* C₆H₉AsO₆ (space group R3c): r2SCAN+rVV10 mean Bader basin volume V_Bader of C 8.3 Å3, mean Bader basin volume V_Bader of H 6.0 Å3, mean Bader basin volume V_Bader of As 17.7 Å3, mean Bader basin volume V_Bader of O 16.3 Å3
* Ca₂PdGa intermetallic (space group P2₁/m): r2SCAN mean Bader basin volume V_Bader of Ca 16.0 Å3, mean Bader basin volume V_Bader of Pd 36.0 Å3, mean Bader basin volume V_Bader of Ga 33.3 Å3
* RuCdTeO₆ (space group P-31c): r2SCAN mean Bader basin volume V_Bader of Cd 14.6 Å3, mean Bader basin volume V_Bader of Ru 10.8 Å3, mean Bader basin volume V_Bader of Te 9.0 Å3, mean Bader basin volume V_Bader of O 13.0 Å3
* Mg₂ZrIn intermetallic (space group P4/mmm): r2SCAN mean Bader basin volume V_Bader of Mg 8.9 Å3, mean Bader basin volume V_Bader of Zr 29.1 Å3, mean Bader basin volume V_Bader of In 38.8 Å3
* tantalum oxide (Ta₂O₅) (space group Cmcm): r2SCAN mean Bader basin volume V_Bader of Ta 9.6 Å3, mean Bader basin volume V_Bader of O 15.6 Å3
* Cu5Ag4 (space group I4/mmm): r2SCAN mean Bader basin volume V_Bader of Cu 11.8 Å3, mean Bader basin volume V_Bader of Ag 16.9 Å3
* ZnGa₅Al₂ intermetallic (space group P-1): r2SCAN mean Bader basin volume V_Bader of Zn 15.8 Å3, mean Bader basin volume V_Bader of Ga 18.1 Å3, mean Bader basin volume V_Bader of Al 13.8 Å3
* potassium actinium ruthenium oxide (KAc₂RuO₅) (space group P4/mbm): r2SCAN mean Bader basin volume V_Bader of K 19.6 Å3, mean Bader basin volume V_Bader of Ac 20.9 Å3, mean Bader basin volume V_Bader of Ru 18.9 Å3, mean Bader basin volume V_Bader of O 14.8 Å3